DFT results

Q: What does r²SCAN ΔSCF on r²SCAN+rVV10 geometries give for a surface Ru atom (bonded to 9 Ru, and to Cl of the adsorbate; level with the adsorbate-free surface's top heavy atom; one of 4 alike) beside intact adsorbed MoCl5 on clean Ru(0001) (adsorbed at a surface density of 0.99 × 10¹⁴ per cm²) (remark: its lab check passed, but had no case like this)?
A: The core-level Ru 3d5/2 binding energy (from the Fermi level, calibrated to one measured line) is 279.67 eV, the core-level Ru 3d5/2 binding-energy shift (relative to the substrate's own line) is -0.33 eV, the initial-state part of the Ru 3d5/2 shift (relative to the substrate's own line) is -0.28 eV and the final-state (screening) part of the Ru 3d5/2 shift (relative to the substrate's own line) is -0.05 eV.